Computed values

When Mn on Si's site in diamond cubic Si in Fd-3m (charge 0, spin 3/2, about C3v symmetry, nucleus: Si with 3 Si at 2.33 to 2.34 Å and 1 Mn at 2.42 Å, 2.42 Å from the atom with the most spin) is calculated with PBEsol on HSE06 geometries (remark: may be spin-contaminated), the net spin on the atom (in its Voronoi cell) is 0.056 electrons.